Computed values

| Crystal | Space group | Case | Functional | Remark | Result |
|---|---|---|---|---|---|
| Cs4AsI | R-3m | - | r2SCAN | - | length of lattice vector a 6.387 Å; lattice constant c 30.09 Å; mass per unit volume 3.437 g/cc; mean nearest-neighbour distance 3.645 Å |
| SnAg2SrS3Se | P1 | +1.5% uniaxial strain along [010], other dimensions held | PBEsol | - | calculated VBM–CBM gap 0.0 eV |
| SnAlBa2P | P21/m | - | PBEsol | doubtful: the gap is so narrow that the bands may be crossed or inverted | calculated VBM–CBM gap 0.0 eV |
| Mn2ScB6 | Immm | no spin | MS1 | - | DOS near EF (about ±0.4 eV) 0.457 states/eV per atom |
| Al3S4 | P-43m | - | r2SCAN+D4 | - | formation enthalpy -1.1 eV atom⁻¹ |
| Al3In2N2Sb3 | Cm | - | PBEsol | - | volume 22 Å³/atom |
| C3H6N2S | P21/c | at 1 GPa | HSE06+D3(BJ) | doubtful: the cells may differ in a second way, such as a distortion that only some of them made, so their differences needn't come from the stated change | lowest optical phonon frequency at Γ (imaginary shown as negative) -45.07 cm-1 |
| LaTiSc2O6 | R3 | - | r2SCAN | - | volume 13 Å³/atom |